Simulation summary

formula & symmetry & system & method & remark & calculated surface bandgap E$_g$ [eV] \\
\hline
C16H12MnN2O4 & P-1 & (112) surface, ending in H (out of CH) over O (out of OH2), N, half a plane of C, H, 2 H (out of OH2), C (out of CH) and C & r2SCAN+rVV10 & - & 1.16 \\
K2VO2F3 & Pnma & (101) surface, ending in 2 O over K & r2SCAN & - & 2.60 \\
rhodonite (CaMn$_4$O$_{15}$Si$_5$) & - & (1$\bar{1}$1) surface, outermost layer O, subsurface Mn (out of MnSiO$_2$), O (out of MnO), Mn (out of MnO), SiO$_2$ (out of MnSiO$_2$), O and O & r2SCAN+U & - & 3.07 \\
BaCu$_2$O$_7$Si$_2$ & Pnma, orthorhombic & (001) surface, outermost layer 2 O, subsurface BaO$_2$ (out of BaSi$_2$O$_2$), O, 2 Si (out of BaSi$_2$O$_2$) and 2 Cu & r2SCAN & - & 0.95 \\
LaGeS3 & P21/c & (001) surface, ending in S over GeS & r2SCAN & - & 0.00 \\
As$_2$Ba$_2$O$_2$Zn$_3$ & I4/mmm, tetragonal & (101) surface, outermost layer a half layer of ZnO, subsurface As & r2SCAN & - & 0.65 \\
Al$_3$CuP$_2$Se$_2$ & P$\bar{4}$m2, tetragonal & (001) surface, outermost layer a half layer of Cu, subsurface Se & r2SCAN & - & 1.20 \\
ZnAl2S4 & Fd-3m & (111) surface, ending in half a plane of Al over S & r2SCAN & - & 1.31 \\
aluminium selenide & Cc, monoclinic & (010) surface, outermost layer Al, subsurface AlSe$_3$ & r2SCAN & - & 2.52 \\
B2CuF8 (010) & C2/m & outermost layer 2 F, subsurface CuB2F4 & r2SCAN+rVV10 & - & 1.43 \\
wurtzite indium(III) phosphide & - & (11$\bar{2}$0) surface, outermost layer InP, subsurface InP & r2SCAN+rVV10 & - & 1.13 \\
As$_2$BK$_3$ & C2/c, monoclinic & (001) surface, outermost layer K, subsurface As & r2SCAN+rVV10 & - & 1.49 \\
CdK$_2$Pb & Cmcm, orthorhombic & (001) surface, outermost layer a half layer of Cd, subsurface K$_2$Pb & r2SCAN & - & 0.00 \\
ordered CdSnSb$_{0.5}$P$_{1.5}$ & C2, monoclinic & (100) surface, outermost layer a half layer of P, subsurface Cd & r2SCAN+rVV10 & - & 0.46 \\
calcium chromite & Pnma, orthorhombic & (101) surface, outermost layer O, subsurface O and Cr & r2SCAN+U & - & 1.00 \\
BaSrAs2 & P-62m & (10-10) surface, ending in Ba over 2 As & r2SCAN+rVV10 & - & 0.13 \\
FeO$_6$PtSb & P$\bar{3}$1c, trigonal & (10$\bar{1}$2) surface, outermost layer 2 O, subsurface 2 O and PtSb & r2SCAN+U & - & 0.69 \\
gadolinium cuprate & Cmce, orthorhombic & (111) surface, outermost layer a half layer of O, subsurface 2 Gd & r2SCAN & - & 0.11 \\
Nd$_{3}$CuSnS$_{7}$(10$\bar{1}$0) slab & No. 173 & top layer S, then S and Nd & r2SCAN & 4f levels left out & 2.03 \\
calcium titanium silicate & C2/c, monoclinic & (110) surface, outermost layer O, subsurface CaSiO & r2SCAN & - & 2.62 \\
H$_2$O$_8$Se$_2$Zn & P2$_1$/c, monoclinic & (011) surface, outermost layer O (out of H$_2$O), subsurface O, Se, 2 H (out of H$_2$O) and 2 O & r2SCAN & - & 3.40 \\
Br$_9$Cs$_3$Nb$_2$ & P6$_3$/mmc, hexagonal & (10$\bar{1}$0) surface, outermost layer Br, subsurface a half layer of Cs and 4 Br & r2SCAN+rVV10 & - & 0.71 \\
ClK$_3$O & Pnma, orthorhombic & (100) surface, outermost layer 2 K, subsurface Cl & r2SCAN+rVV10 & The ionisation energy lies outside the usual range, so it may be wrong & 0.74 \\
coccinite (mercury(II) iodide) & - & (113) surface, outermost layer I, subsurface Hg & r2SCAN+rVV10 & - & 1.46 \\
Ag$_2$CuTe$_4$V & P$\bar{4}$2m, tetragonal & (100) surface, outermost layer a half layer of Ag, subsurface 2 Te & r2SCAN+rVV10 & - & 0.48 \\
MgO$_3$Zn$_2$ & Imm2, orthorhombic & (100) surface, outermost layer MgO3Zn2, subsurface MgO3Zn2 & r2SCAN & - & 1.99 \\
CdO$_{10}$Pb$_6$Te & C222$_1$, orthorhombic & (110) surface, outermost layer Pb, subsurface a half layer of Pb$_2$O$_2$ and O & r2SCAN & - & 2.58 \\
AlF$_5$Mn & Cmcm, orthorhombic & (001) surface, outermost layer a half layer of AlF, subsurface 2 F & r2SCAN+U & - & 4.79 \\
PbFe2(AsO4)2(OH)2 & C2/m & (201) surface, ending in O over 2 O & r2SCAN+U & - & 1.96 \\
AgBaO$_3$Y & P2$_1$/m, monoclinic & (10$\bar{1}$) surface, outermost layer O, subsurface YO & r2SCAN & - & 2.69 \\
Mo$_2$Ni$_3$O$_{11}$Se & P$\bar{1}$, triclinic & (001) surface, outermost layer O, subsurface 2 O & r2SCAN+U & - & 2.65 \\
Ca$_3$La$_2$Si$_4$ & P2$_1$/c, monoclinic & (010) surface, outermost layer CaLa, subsurface Si & r2SCAN & - & 0.24 \\